Calculated properties

Crystal, System, Functional, Remark, Result
"CH3* → CH2* + H*, Al/Cu-terminated η2-CuAl(001), axes b < c < a", -, harmonic transition-state theory on rev-vdW-DF2, this method missed its lab check on barriers, "decadic logarithm of the forward rate coefficient in s⁻¹ at 200 °C -4.9; decadic logarithm of the forward rate coefficient in s⁻¹ at 300 °C -2.0; decadic logarithm of the forward rate coefficient in s⁻¹ at 400 °C 0.1; lg(k_rev/s⁻¹) at 300 °C, site-normalised, unit coverages 2.1"
decomposition of surface-bound HCOOH to surface-bound CHOH and O on Rh(211) with 2.8 coadsorbed CH2CHCH2 per nm², periodic surface cell of 1.07 square nanometres, harmonic transition-state theory on RPBE//rev-vdW-DF2, "the barrier may be too high, as the path starts above the reactants' lowest state; the layer rearranges into a higher form than its reference, and a lower one may exist; the reactant is unbound in this method, so this means little", decadic logarithm of the forward rate coefficient in s⁻¹ at 200 °C -4.3; decadic logarithm of the forward rate coefficient in s⁻¹ at 300 °C -1.4; decadic logarithm of the forward rate coefficient in s⁻¹ at 400 °C 0.6
cleavage of NH3* into NH2* and H* on the (10-15) face of ruthenium predosed with 2.4 Me-amd per square nanometre, "1.69 nm² cell, Me-amd: N,N'-dimethylacetamidinate", harmonic transition-state theory on r2SCAN+rVV10//rev-vdW-DF2, the same calculation in rev-vdW-DF2 missed its lab check on clean surfaces' barriers, "decadic logarithm of the forward rate coefficient in s⁻¹ at 200 °C 3.0; decadic logarithm of the forward rate coefficient in s⁻¹ at 300 °C 4.8; decadic logarithm of the forward rate coefficient in s⁻¹ at 400 °C 6.0; lg(k_rev/s⁻¹) at 300 °C, site-normalised, unit coverages -1.2"
SiBrI* dissociation to SiI* + Br* over Si-terminated HfSi(210) (lattice constants b < c < a), -, harmonic transition-state theory on RPBE//rev-vdW-DF2, -, "decadic logarithm of the forward rate coefficient in s⁻¹ at 200 °C 11.5; decadic logarithm of the forward rate coefficient in s⁻¹ at 300 °C 11.7; decadic logarithm of the forward rate coefficient in s⁻¹ at 400 °C 11.9; lg(k_rev/s⁻¹) at 300 °C, site-normalised, unit coverages 9.0"
decomposition of surface-bound CH3OH to surface-bound CH2OH and H on Ir(111) with 2.9 coadsorbed CH2CHCH2 per nm², periodic surface cell of 1.03 square nanometres, harmonic transition-state theory on RPBE//rev-vdW-DF2, "the reactant is unbound in this method, so this means little", decadic logarithm of the forward rate coefficient in s⁻¹ at 200 °C -0.7; decadic logarithm of the forward rate coefficient in s⁻¹ at 300 °C 1.5; decadic logarithm of the forward rate coefficient in s⁻¹ at 400 °C 3.0
the reaction CF2O* → CFO* + F* on Pt(111), -, harmonic transition-state theory on RPBE//rev-vdW-DF2, "the reactant is unbound in this method, so this means little", decadic logarithm of the forward rate coefficient in s⁻¹ at 200 °C 0.8; decadic logarithm of the forward rate coefficient in s⁻¹ at 300 °C 2.4; decadic logarithm of the forward rate coefficient in s⁻¹ at 400 °C 3.6
SiCl2F2* → SiCl2F* + F* on Ru/Si-terminated CsCl-type RuSi(110) with 12.3 F/nm² preadsorbed, periodic surface cell of 0.97 square nanometres, harmonic transition-state theory on rev-vdW-DF2, "this method missed its lab check on clean surfaces' barriers; the surface itself rearranges; the layer rearranges into a lower form than its reference; the layer has a lower arrangement that the search missed; counts from the reactant's rearranged layer; may include a further rebuilding of the surface; only an estimate, as no saddle converged", decadic logarithm of the forward rate coefficient in s⁻¹ at 200 °C -13.1; decadic logarithm of the forward rate coefficient in s⁻¹ at 300 °C -8.9; decadic logarithm of the forward rate coefficient in s⁻¹ at 400 °C -6.0
elementary step CHCHNH2* + * → CHCHNH* + H* on NiAl(100) with Al termination, -, harmonic transition-state theory on r2SCAN+rVV10//rev-vdW-DF2, the same calculation in rev-vdW-DF2 missed its lab check on barriers, "decadic logarithm of the forward rate coefficient in s⁻¹ at 200 °C 1.3; decadic logarithm of the forward rate coefficient in s⁻¹ at 300 °C 3.5; decadic logarithm of the forward rate coefficient in s⁻¹ at 400 °C 5.1; lg(k_rev/s⁻¹) at 300 °C, site-normalised, unit coverages -2.4"
reaction Sc(MeCp)3* → Sc(cyclo[C(CH2)CHCHCHCH])(MeCp)2* + H* on Al/Sc-terminated Al3Sc(111) precovered with 2.0 (MeCp) per nm², periodic surface cell of 2.03 square nanometres, harmonic transition-state theory on r2SCAN+rVV10//rev-vdW-DF2, "the same calculation in rev-vdW-DF2 missed its lab check on clean surfaces' barriers; the surface itself rearranges; may be too fast, as any rise to the separated fragments isn't counted", decadic logarithm of the forward rate coefficient in s⁻¹ at 200 °C 3.9; decadic logarithm of the forward rate coefficient in s⁻¹ at 300 °C 5.6; decadic logarithm of the forward rate coefficient in s⁻¹ at 400 °C 6.7
the reaction MoCp(CO)2(NO)* + O* → Mo(CO)2(NO)* + cyclo[CH(O)CHCHCHCH]* on Mo(111), -, harmonic transition-state theory on optB88-vdW//rev-vdW-DF2, "the same calculation in rev-vdW-DF2 missed its lab check on barriers; an adsorbate's ring lies on the surface, and has nearly left its metal; the path's real top is probably higher; only an estimate, as no saddle converged", "log10 of the forward rate constant in s⁻¹ at 200 °C, per site at unit coverages -12.1; log10 of the forward rate constant in s⁻¹ at 300 °C, per site at unit coverages -7.9; log10 of the forward rate constant in s⁻¹ at 400 °C, per site at unit coverages -5.0"
the reaction AlH(CH3)2* → Al(CH3)2* + H* on Al-terminated Al3Ti(110) precovered with 3.6 N(CH3)2 per nm², 1.4 nm² cell, harmonic transition-state theory on RPBE//rev-vdW-DF2, "the layer rearranges into a higher form than its reference, and a lower one may exist; an adsorbed state may be short-lived; it may split as it lands; only an estimate, as no saddle converged", decadic logarithm of the forward rate coefficient in s⁻¹ at 200 °C 12.0; decadic logarithm of the forward rate coefficient in s⁻¹ at 300 °C 12.0; decadic logarithm of the forward rate coefficient in s⁻¹ at 400 °C 12.0
dissociation of adsorbed MoO2Br2 into MoO2Br* and Br* on Si-terminated Mo3Si(110) bearing 7.4 CH3 per nm², periodic surface cell of 1.35 square nanometres, harmonic transition-state theory on r2SCAN+rVV10//rev-vdW-DF2, "the same calculation in rev-vdW-DF2 missed its lab check on clean surfaces' barriers; the surface itself rearranges; the layer rearranges into a higher form than its reference, and a lower one may exist; the layer has a lower arrangement that the search missed; may be too fast, as any rise to the separated fragments isn't counted", decadic logarithm of the forward rate coefficient in s⁻¹ at 200 °C 3.8; decadic logarithm of the forward rate coefficient in s⁻¹ at 300 °C 5.3; decadic logarithm of the forward rate coefficient in s⁻¹ at 400 °C 6.3
reaction Ni(dmap)2* → Ni(CH3N(CH3)CH2C(CH3)O)(dmap)* + H* on Ni/Si-terminated NiSi(010) (axes b < a < c), dmap: 1-dimethylamino-2-propoxide, harmonic transition-state theory on optB88-vdW//rev-vdW-DF2, the same calculation in rev-vdW-DF2 missed its lab check on barriers; a much lower path may exist, "decadic logarithm of the forward rate coefficient in s⁻¹ at 200 °C -0.3; decadic logarithm of the forward rate coefficient in s⁻¹ at 300 °C 2.1; decadic logarithm of the forward rate coefficient in s⁻¹ at 400 °C 3.8; lg(k_rev/s⁻¹) at 300 °C, site-normalised, unit coverages 0.6; log10 γ at 300 °C, γ = reaction probability per gas-surface collision 0.0"
"surface reaction Al(CH3)2Cl* → Al(CH3)2* + Cl* on RhAl (110), Al/Rh-terminated, carrying 5.9 Cl per nm² beforehand", periodic surface cell of 1.01 square nanometres, harmonic transition-state theory on rev-vdW-DF2, "this method missed its lab check on clean surfaces' barriers; the layer rearranges into a higher form than its reference, and a lower one may exist; an adsorbed state may be short-lived; only an estimate, as no saddle converged; may be too fast, as any rise to the separated fragments isn't counted", decadic logarithm of the forward rate coefficient in s⁻¹ at 200 °C 5.8; decadic logarithm of the forward rate coefficient in s⁻¹ at 300 °C 7.2; decadic logarithm of the forward rate coefficient in s⁻¹ at 400 °C 8.1
I transfer to the surface (NbI5* → NbI4* + I*) on the Si-terminated NbSi2(10-12) slab with a preadsorbed H layer of 9.8 atoms nm⁻², periodic surface cell of 1.53 square nanometres, harmonic transition-state theory on optB88-vdW//rev-vdW-DF2, "the same calculation in rev-vdW-DF2 missed its lab check on clean surfaces' barriers; the surface itself rearranges; the layer rearranges into a higher form than its reference, and a lower one may exist; may be too fast, as any rise to the separated fragments isn't counted", decadic logarithm of the forward rate coefficient in s⁻¹ at 200 °C 10.5; decadic logarithm of the forward rate coefficient in s⁻¹ at 300 °C 10.9; decadic logarithm of the forward rate coefficient in s⁻¹ at 400 °C 11.1
TiF3* → TiF2* + F* on Si/Ti-terminated Ti5Si3(0001), -, harmonic transition-state theory on optB88-vdW//rev-vdW-DF2, the same calculation in rev-vdW-DF2 missed its lab check on barriers; the program warned about an electronic state, "decadic logarithm of the forward rate coefficient in s⁻¹ at 200 °C 6.5; decadic logarithm of the forward rate coefficient in s⁻¹ at 300 °C 7.6; decadic logarithm of the forward rate coefficient in s⁻¹ at 400 °C 8.3; lg(k_rev/s⁻¹) at 300 °C, site-normalised, unit coverages 4.3"